Calculated properties

| compound | symmetry | case | method | result |
|---|---|---|---|---|
| AuCuSnBi(11-20) | P3m1 | film thickness 8.7 Å | r²SCAN | DOS near E_F (about ±0.2 eV) 0.423 states/eV per atom |
| Fe2Al | P-3m1 | - | HSE | DOS near E_F (about ±0.2 eV) 0.221 states/eV per atom; spin polarisation near the Fermi level 14.98 %; maximum site-projected spin moment 2.764 μ_B |
| Ti8Nb(001) | I4/mmm | film thickness 8.0 Å | GGA-PBEsol | DOS near E_F (about ±0.2 eV) 1.991 states/eV per atom |
| Co4ZnAl5(110) | P4/mmm | film thickness 4.0 Å | GGA-PBEsol | DOS near E_F (about ±0.2 eV) 1.131 states/eV per atom |